Computed values

Ag2CuAsS4 (space group Pc), (011) surface
functional: r²SCAN+rVV10
surface energy: 0.3 J/m2

Fe₆IrSi (space group P4/mmm), (312) slab
functional: r2SCAN meta-GGA
surface energy: 2.4 J/m2

Ga2BiAs (space group I-42d), (101) surface
functional: r²SCAN+rVV10
surface energy: 0.8 J/m2

TiNb₄In (space group Cmmm), (100) slab
functional: r2SCAN meta-GGA
surface energy: 2.1 J/m2

In2Te (space group P-3m1), (02-21) surface
functional: r²SCAN+rVV10
surface energy: 0.4 J/m2

Sr₆ZrO₈ (space group Fm3̄m), (100) slab
functional: r2SCAN meta-GGA
surface energy: 0.7 J/m2

Bi₃AsTe₆ (space group R3m), (112̄0) slab
functional: r²SCAN+D4
surface energy: 0.5 J/m2

Hf₆N₅ (space group C2/m), (101̄) slab
functional: r2SCAN meta-GGA
surface energy: 1.7 J/m2

TaMo4 (space group I4/mmm), (103) surface
functional: r2SCAN meta-GGA
surface energy: 3.4 J/m2

LiSr₄B₃N₆ (space group Im3̄m), (100) slab
functional: r²SCAN+rVV10
surface energy: 1.2 J/m2

Mn5Si3-type pentaniobium trisilicide, (101̄2) slab
functional: r2SCAN meta-GGA
surface energy: 2.0 J/m2

MnBe3 (space group P4/mmm), (221) surface
functional: r2SCAN meta-GGA
surface energy: 2.6 J/m2

Y₄Ge₃ (space group I4̄3d), (310) slab
functional: r2SCAN meta-GGA
surface energy: 1.3 J/m2

CuPt-ordered In₀.₅Ga₀.₅As (space group R3m), (011̄5) slab
functional: r2SCAN meta-GGA
surface energy: 0.8 J/m2

BaY₂NiO₅ (space group Immm), (110) slab
functional: r2SCAN meta-GGA
remark: may be polar
surface energy: 1.1 J/m2

cinnabar-type HgSe (space group P3221), (11-20) surface
functional: r²SCAN+rVV10
surface energy: 0.4 J/m2

Li₃Mg₈Ag (space group C2/m), (401̄) slab
functional: r2SCAN meta-GGA
surface energy: 0.8 J/m2

KAg₃S₂ (space group Fd3̄m), (111) slab
functional: r²SCAN+rVV10
surface energy: 0.4 J/m2

CuHgInTe₃ (space group Cm), (111) slab
functional: r²SCAN+rVV10
surface energy: 0.5 J/m2

yttrium carbodiimide (space group R3̄c), (112̄0) slab
functional: r2SCAN meta-GGA
surface energy: 0.7 J/m2

KCOF3 (space group P21/c), (10-1) surface
functional: r²SCAN+rVV10
surface energy: 0.3 J/m2

ScRu₂Al (space group P4/mmm), (211) slab
functional: r2SCAN meta-GGA
surface energy: 2.2 J/m2

Cu₂InS₃ (space group Fdd2), (111) slab
functional: r²SCAN+rVV10
surface energy: 0.7 J/m2

Sc₅MgIn₃ (space group P6₃/mcm), (101̄0) slab
functional: DFT (PBEsol)
surface energy: 1.3 J/m2